DFT results

DFT-LDA run on SnC₂O₆ in No. 21 (remark: doubtful: it includes the strain energy of another functional's geometry) finished: enthalpy of formation = -1.2 eV atom⁻¹
DFT (PBEsol) run on titanium tantalum aluminum carbide (TiTaAlC) in No. 164 finished: enthalpy of formation = -0.7 eV atom⁻¹
DFT (PBEsol) run on CdZnSi₂O₆ in No. 146 (remark: doubtful: it includes the strain energy of another functional's geometry) finished: enthalpy of formation = -2.2 eV atom⁻¹
r2SCAN meta-GGA run on Heusler TiRu₂Al finished: enthalpy of formation = -0.8 eV atom⁻¹
PBE+D3(BJ) run on KYInTaO₆ in No. 99 finished: enthalpy of formation = -2.6 eV atom⁻¹
r2SCAN meta-GGA run on V3Sb7 in Im-3m finished: enthalpy of formation = 0.0 eV atom⁻¹
MACE-MPA-0 (machine-learned potential) run on SnPS₃ in No. 14 finished: enthalpy of formation = -0.4 eV atom⁻¹
rSCAN run on cesium silver oxide (CsAgO) in No. 63 (remark: doubtful: it includes the strain energy of another functional's geometry) finished: enthalpy of formation = -0.8 eV atom⁻¹
WC run on TaRhIr2 in P4/mmm (remark: doubtful: it includes the strain energy of another functional's geometry) finished: enthalpy of formation = -0.7 eV atom⁻¹
PET-OMAD-S (machine-learned potential) run on zinc tin nitride (ZnSnN₂) in No. 216 finished: enthalpy of formation = 0.0 eV atom⁻¹
DFT (PBE) run on InGa₂P₂As in No. 119 (remark: doubtful: it includes the strain energy of another functional's geometry) finished: enthalpy of formation = -0.3 eV atom⁻¹
MACE-MPA-0 (machine-learned potential) run on Cs2Ag8Te3Se3 in Pmm2 finished: enthalpy of formation = -0.3 eV atom⁻¹
rVV10 run on FeTaSe₂Te₂ in No. 187 finished: enthalpy of formation = -0.4 eV atom⁻¹
PBE+U run on Co₂SnPO₇ in No. 8 finished: enthalpy of formation = -1.9 eV atom⁻¹
DFT (PBEsol) run on HfSiC₂ in No. 186 (remark: doubtful) finished: enthalpy of formation = -0.1 eV atom⁻¹
PET-OMat-S (machine-learned potential) run on sodium yttrium nickel silicide (NaYNi₄Si₂) in No. 187 finished: enthalpy of formation = -0.4 eV atom⁻¹
DFT (PBE) run on hafnium titanium vanadium sulfide (HfTi₂VS₈) in No. 10 (remark: doubtful: it includes the strain energy of another functional's geometry) finished: enthalpy of formation = -1.2 eV atom⁻¹
MACE-MPA-0 (machine-learned potential) run on Au8In3Bi in P-6m2 finished: enthalpy of formation = -0.1 eV atom⁻¹
SCAN run on SnSi4Ge5 in R3m (remark: doubtful: it includes the strain energy of another functional's geometry) finished: enthalpy of formation = 0.1 eV atom⁻¹
MACE-MPA-0 (machine-learned potential) run on palladium indium antimonide (Pd₈In₃Sb) in No. 187 finished: enthalpy of formation = -0.5 eV atom⁻¹
DFT (PBEsol) run on lead ruthenium zirconium oxide (Pb₂RuZrO₆) in No. 87 finished: enthalpy of formation = -1.8 eV atom⁻¹
DFT (PBEsol) run on copper selenide (Cu₃Se₂) in No. 99 finished: enthalpy of formation = -0.1 eV atom⁻¹ [observed: Cu3Se2 (P-421m): formation enthalpy = -0.201 eV/atom (298.15 K, mean of direct synthesis calorimetry and electrochemical cell results)]
DFT (PBE) run on tungsten niobium carbide (WNbC₂) in No. 123 (remark: doubtful: it includes the strain energy of another functional's geometry) finished: enthalpy of formation = -0.2 eV atom⁻¹
r2SCAN meta-GGA run on Ga₃P₂As in No. 156 finished: enthalpy of formation = -0.5 eV atom⁻¹